DFT results

cubic AlOs (Pm3̄m), Mn diffusing by the vacancy mechanism, on Al's site, paired with a vacancy of Al
functional: DFT-r2SCAN
QB(Mn, TS) from Bader charge analysis: -0.05 e
Mn magnetic moment at the saddle point: 3.18 Bohr magnetons
relaxation volume ΔV_rel at the transition state: 3.4 Å³
shortest Mn–Al separation in the transition-state geometry: 2.39 Å
shortest Mn–Os separation in the transition-state geometry: 2.62 Å